Simulation summary

r²SCAN on r²SCAN+rVV10 geometries gives a C atom (in C3H9Si; bonded to 3 H and Si; one of 3 alike) of reacted SiMe3(NHSiMe3) (split into C3H10NSi (on Hf) and C3H9Si (on O)) on bare, unpassivated (001) surface of the monoclinic polymorph of HfO2 (adsorption density 0.95 nm⁻²) (remark: the surface is metastable, as it has a lower form; other products may be lower) a Bader charge of C (ground state) of -0.80 e, a Bader charge of C (with the core hole, counting its charge) of -1.44 e, an adsorbate's gain of Bader electrons with the core hole (which overstates the charge transfer) of 0.12 and a range of the initial-state C 1s shifts over the like atoms (highest less lowest) of 0.39 eV.
r²SCAN on r²SCAN+rVV10 geometries predicts that a C atom (in C5H2F6O2; bonded to O and 2 C) of reacted hexafluoroacetylacetone (enol) (inserted into a surface Ge-Si bond) on Si0.5Ge0.5(100) surface with OH bound to the Si atom and H to the Ge atom of each dimer, on alternating sides of the row (adsorption density 0.82 nm⁻²) (remark: one random arrangement of the alloy; other products may be lower) has a Bader charge of C (ground state) of 0.46 e.
r²SCAN on r²SCAN+rVV10 geometries predicts that a C atom (bonded to 3 H, and to Si of the surface) of intact adsorbed CH3 on pristine (001) facet of C54-type TiSi2 (adsorption density 0.64 nm⁻²) (remark: the thin slab distorts; the surface is metastable, as it has a lower form) has a Bader charge of C (ground state) of -0.68 e, a Bader charge of C (with the core hole, counting its charge) of -1.36 e and an adsorbate's gain of Bader electrons with the core hole (which overstates the charge transfer) of 0.41.
r²SCAN on r²SCAN+rVV10 geometries gives a C atom (in a molecule with no bond to the surface; bonded to 3 H and Si) of intact adsorbed SiHMe(OEt)2 on α-cristobalite SiO2(101) slab with single (Q3) silanols at a coverage of 4.9 nm⁻² (adsorption density 0.61 nm⁻²) a Bader charge of C (ground state) of -0.78 e, a Bader charge of C (with the core hole, counting its charge) of -1.45 e and an adsorbate's gain of Bader electrons with the core hole (which overstates the charge transfer) of 0.04.
r²SCAN on r²SCAN+rVV10 geometries gives a C atom (in C4H12NSi; bonded to N and 3 C) of the adsorbed product of the step SiH2(NHtBu)2 → SiH2(NHtBu)* + NHtBu* on pristine TiN(100) (adsorption density 0.86 nm⁻²) (remark: the program warned about the relaxation's electronic state; the product may have lower forms) a Bader charge of C (ground state) of 0.43 e.
r²SCAN on r²SCAN+rVV10 geometries predicts that a C atom (in C4H10AlO; bonded to 3 H and Al) of reacted AlMe2(OiPr) (split into C4H10AlO (on Ga and N) and CH3 (on Ga)) on pristine GaN(10-10) (adsorption density 1.01 nm⁻²) (remark: other products may be lower) has a Bader charge of C (ground state) of -0.66 e, a Bader charge of C (with the core hole, counting its charge) of -1.37 e and an adsorbate's gain of Bader electrons with the core hole (which overstates the charge transfer) of 0.19.
r²SCAN on r²SCAN+rVV10 geometries predicts that a C atom (bonded to 2 H and C, and to 2 W of the surface) of intact adsorbed C2H4 on adsorbate-free W (110) facet (adsorption density 0.88 nm⁻²) has a Bader charge of C (ground state) of -0.46 e, a Bader charge of C (with the core hole, counting its charge) of -1.21 e and an adsorbate's gain of Bader electrons with the core hole (which overstates the charge transfer) of 0.70.
r²SCAN on r²SCAN+rVV10 geometries gives a C atom (bonded to H and C, and to Al of the surface) of intact adsorbed C2H2 on bare (0001) surface of α-Al2O3 (adsorption density 0.73 nm⁻²) a Bader charge of C (ground state) of -0.37 e, a Bader charge of C (with the core hole, counting its charge) of -1.45 e and an adsorbate's gain of Bader electrons with the core hole (which overstates the charge transfer) of 0.30.
r²SCAN on r²SCAN+rVV10 geometries predicts that a C atom (in C2H5Zn; bonded to 2 H, C and Zn) of the adsorbed product of the step N-H* + ZnEt2 → N-ZnEt* + C2H6 on AlN(10-10) slab with each top Al terminated by a single NH2 and each top N by a single H (adsorption density 1.08 nm⁻²) (remark: the product may have lower forms) has a Bader charge of C (ground state) of -0.31 e, a Bader charge of C (with the core hole, counting its charge) of -1.15 e and an adsorbate's gain of Bader electrons with the core hole (which overstates the charge transfer) of 0.21.
r²SCAN on r²SCAN+rVV10 geometries predicts that a C atom (bonded to 3 H and C; one of 8 alike) of intact adsorbed Ti(OiPr)4 on bare Mo(110) (coverage 0.65 per nm²) has a Bader charge of C (ground state) of 0.04 e, a Bader charge of C (with the core hole, counting its charge) of -1.11 e, an adsorbate's gain of Bader electrons with the core hole (which overstates the charge transfer) of 0.50 and a range of the initial-state C 1s shifts over the like atoms (highest less lowest) of 0.34 eV.
r²SCAN on r²SCAN+rVV10 geometries predicts that a C atom (bonded to 2 H, C and Zn; C-C 1.52 Å, C-Zn 2.07 Å) of intact adsorbed ZnEt2 on bare β-Si3N4(10-10) (coverage 0.76 per nm²) (remark: at best metastable, as a reacted form is lower) has a Bader charge of C (ground state) of -0.26 e, a Bader charge of C (with the core hole, counting its charge) of -0.99 e and an adsorbate's gain of Bader electrons with the core hole (which overstates the charge transfer) of 0.21.
r²SCAN on r²SCAN+rVV10 geometries gives a C atom (in C2H3O; bonded to 3 H and C) of reacted acetic acid (split into C2H3O (on Ta), O (on Ta) and H (on Ta)) on bare θ-TaN(0001), ending in Ta (adsorption density 1.12 nm⁻²) (remark: the surface is metastable, as it has a lower form; other products may be lower) a Bader charge of C (ground state) of 0.01 e, a Bader charge of C (with the core hole, counting its charge) of -1.09 e and an adsorbate's gain of Bader electrons with the core hole (which overstates the charge transfer) of 0.55.
r²SCAN on r²SCAN+rVV10 geometries gives a C atom (in C6H18N3Sn; bonded to 3 H and N; one of 6 alike) of the adsorbed product of the step O-H* + Sn(NMe2)4 → O-Sn(NMe2)3* + HNMe2 on hydroxylated bixbyite In2O3(111), with 3.4 bridging OH per nm² (coverage 0.56 per nm²) (remark: the product may have lower forms) a Bader charge of C (ground state) of 0.28 e, a Bader charge of C (with the core hole, counting its charge) of -0.80 e, an adsorbate's gain of Bader electrons with the core hole (which overstates the charge transfer) of 0.18 and a range of the initial-state C 1s shifts over the like atoms (highest less lowest) of 0.28 eV.
r²SCAN on r²SCAN+rVV10 geometries predicts that a C atom (in C9H21O3Ti; bonded to 3 H and C; one of 6 alike) of the adsorbed product of the step O-H* + Ti(OiPr)4 → O-Ti(OiPr)3* + iPrOH on Ge(100)-2×1 surface saturated with H–Ge–Ge–OH dimers, all oriented the same way within a row (adsorption density 0.78 nm⁻²) (remark: the product may have lower forms) has a Bader charge of C (ground state) of -0.02 e, a Bader charge of C (with the core hole, counting its charge) of -1.10 e, an adsorbate's gain of Bader electrons with the core hole (which overstates the charge transfer) of 0.10 and a range of the initial-state C 1s shifts over the like atoms (highest less lowest) of 0.16 eV.
r²SCAN on r²SCAN+rVV10 geometries gives a C atom (in C9H24HfN3; bonded to 3 H and C; one of 3 alike) of the adsorbed product of the step O-H* + Hf(NEtMe)4 → O-Hf(NEtMe)3* + HNEtMe on hydroxylated hexagonal La2O3(0001) (10.0 OH/nm²) (adsorption density 0.83 nm⁻²) (remark: one of several forms of this termination; the surface is metastable, as it has a lower form; the product may have lower forms; a little less sure, as it converged slowly) a Bader charge of C (with the core hole, counting its charge) of -1.07 e and an adsorbate's gain of Bader electrons with the core hole (which overstates the charge transfer) of 0.13.
r²SCAN on r²SCAN+rVV10 geometries predicts that a C atom (bonded to H, 2 C and Mo, and to Ru of the surface; C-C 1.47 Å, C-Mo 2.41 Å, C-surface Ru 2.25 Å) of intact adsorbed Mo(C6H6)2 on bare Ru(0001) (coverage 0.99 per nm²) (remark: partly dissociated, with a bond stretched by over 18%; at best metastable, as a reacted form is lower) has a Bader charge of C (ground state) of -0.26 e, a Bader charge of C (with the core hole, counting its charge) of -1.21 e and an adsorbate's gain of Bader electrons with the core hole (which overstates the charge transfer) of 0.94.